Sn2SSe3 (Pm), under uniaxial strain of +1.6% in the [001] direction; DFT-HSE06 (remark: doubtful: the k-points may have missed a band edge, or a crossing of bands); calculated VBM–CBM gap 1.17 eV
TiTaC2 (R-3m); DFT-PBE; atomic volume 10.7 Å3/atom